amorphous HfO<sub>2</sub> surface at a coverage of 6.7 OH per nm², N atom (in C11H24HfN3; bonded to H, 2 C and Hf; donating an H bond to O) of reacted HfCp(NMe2)3 (split into C9H17HfN2 (on O) and C2H7N (with H from the slab, with no bond to the surface)), 0.84 nm⁻² coverage
functional: r²SCAN ΔSCF on r²SCAN+rVV10 geometries
remark: not checked against measurements; one small patch, and a learned potential made the glass; other products may be lower
N 1s CLS referenced to N bonded to 2 C and Hf in free CpHf(NMe2)3, average of 3 like atoms: 0.60 eV
ΔBE_initial(N 1s) vs. N bonded to 2 C and Hf in gas-phase HfCp(NMe2)3, 3-atom mean: 1.04 eV
final-state contribution to the N 1s core-level shift vs. N bonded to 2 C and Hf in gas-phase HfCp(NMe2)3, averaged over 3 such atoms: -0.44 eV

SiO2 on Si3N4, N atom (bonded to 2 Si at 1.73 to 1.76 Å and 1 P at 1.76 Å; bonded to the added P; 1.9 Å into the amorphous Si3N4 from the interface) at a Si dangling bond (backed by three N) with P in place of the Si (charge 0; 2.1 Å into the amorphous Si3N4 from the interface) in a stack
functional: HSE06 ΔSCF
remark: atoms' shifts narrowly missed their lab check; one small model of the interface
nitrogen 1s binding energy minus its average over the interior of the amorphous Si<sub>3</sub>N<sub>4</sub> lacking the defect: 0.45 eV